Formula	Space group	System	Method	Remark	Result
TaSi2 (tantalum disilicide)	P6_222	tin interstitial migration	r²SCAN	-	Bader charge of Sn (at the transition state) -0.33 e; magnetic moment of Sn (at the transition state) 0 μB; relaxation volume (at the transition state) 29.9 Å³; shortest Sn-Si distance (at the transition state) 2.42 Å; shortest Sn-Ta distance (at the transition state) 2.62 Å
near-interface V_O–F complex for SiO2 on Si0.75Ge0.25(001) pseudomorphically strained to Si	-	0.3 Å into the Si0.75Ge0.25 from interface 1	HISS	one site in one model; not checked against measurements	binding energy (positive if bound) relative to a free F atom (charge 0 before and after) 4.32 eV; binding energy (positive if bound) relative to a free F atom (Fermi level at the VBM of Si0.75Ge0.25) 5.27 eV; binding energy (positive if bound) relative to a free F atom (Fermi level at mid-gap of Si0.75Ge0.25) 4.68 eV; binding energy (positive if bound) relative to a free F atom (Fermi level at the CBM of Si0.75Ge0.25) 4.49 eV
InAs (indium arsenide)	F-43m	in shear on (110) along [1-10], other stresses relaxed	r²SCAN	-	distance between the In-As neighbours that the load stretches most (at 38.5% shear strain) 2.688 Å; distance between the In-As neighbours that the load stretches most (at 42% shear strain) 2.693 Å; distance between the In-As neighbours that the load stretches most (at 45.5% shear strain) 2.698 Å; distance between the In-As neighbours that the load stretches most (at 49% shear strain) 2.704 Å; distance between the In-As neighbours that the load stretches most (at 52.5% shear strain) 2.709 Å
hydroxylated α-Al2O3(0001) with a bridging OH density of 15.3 nm⁻²	-	band of the O-H stretch of hydrogen-bonded OH bonded to two Al (the higher in wavenumber of 2 such; one mode per cell) at the reacting site after the step O-H* + SiPh(OMe)3 → O-SiPh(OMe)2* + MeOH, 1.4 nm² cell	r²SCAN+rVV10	the product may have lower forms	mean length of the stretching bonds 0.961 Å; Cartesian force constant between the bond's two atoms (along the bond) 48.6 eV/Å²; hydrogen-bond length from H to O 1.92 Å
SiO2 on Si3N4	-	Si atom (bonded to 4 O at 1.62 to 1.64 Å; 2.8 Å from the defect's centre; 3.7 Å into the amorphous SiO2 from the other interface) at an O vacancy (charge +2; 5.1 Å into the amorphous SiO2 from the interface) in a stack	HSE06 ΔSCF	atoms' shifts narrowly missed their lab check; one small model of the interface; the frozen core made Si's shifts 12% too large in test molecules; includes this model's interface dipole	core-level Si 2p binding-energy shift (relative to the mean line inside the amorphous Si3N4 without the defect) 2.86 eV
amorphous phase of In-Ga-Zn-O with 3:1:1 cation stoichiometry	-	O atom (neighbours Zn at 1.93 Å (which has 4 O), In at 2.10 Å (5 O), In at 2.18 Å (6 O), In at 2.22 Å (6 O)), defect-free, quenched sample 5, 1 eV broadening, energy scale calibrated to ZnO's measured peak	r²SCAN with a full core hole	such values missed their lab check; a learned potential made the glass	onset of the O K-edge absorption (where the cross-section reaches 0.25 Mb) 532.06 eV; centroid of the O K-edge absorption (over 528 to 548 eV) 538.40 eV; peak energy of the O K-edge absorption (1st of 3 peaks) 534.0 eV; peak energy of the O K-edge absorption (2nd of 3 peaks) 536.6 eV; peak energy of the O K-edge absorption (3rd of 3 peaks) 538.1 eV
In-Ga-O in the amorphous phase (In:Ga at. ratio 3:1)	-	Ga atom (bonded to 4 O at 1.83 to 1.93 Å), defect-free, quenched sample 6	r²SCAN	such values missed their lab check; a learned potential made the glass	quadrupole coupling C_Q of ⁷¹Ga -11.8 MHz; field-gradient asymmetry η 0.54
cubic diamond (carbon)	-	yttrium at a substitutional site, charge 0, spin 1/2, about Cs symmetry, nucleus: Y with 12 C at 1.94 to 2.65 Å, part of the defect, 1.94 Å from the atom with the most spin	PBEsol on HSE06 geometries	-	net spin on the atom (in its Voronoi cell) 0.132 electrons